DFT results

When Li4InSbO6 (C2) is calculated with r²SCAN, the atomic volume is 10.0 Å³/atom.